First-principles data

| Crystal | Space group | Functional | net magnetization [μB/atom] |
|---|---|---|---|
| Bi8As16O35 | P1 | r2SCAN+rVV10 | 0.00 |
| ordered Sn0.125Ge0.75Si0.125 | R3m | r2SCAN+rVV10 | 0.00 |
| Ga2Ge2O7 | P2/m | r2SCAN | 0.00 |
| Y7Cu16Sc8GaTe32 | Cm | HSEsol | 0.00 |